Task: estimate the HSE result for RbScC2O6 (space group R-3).
Answer: single-crystal elastic constant C13 32.26 GPa, single-crystal elastic constant C33 36.93 GPa, single-crystal elastic constant C44 13.97 GPa, Poisson's ratio (Hill) 0.281, isotropic aggregate VP 5.078 km/s and shear sound speed (polycrystalline) 2.802 km/s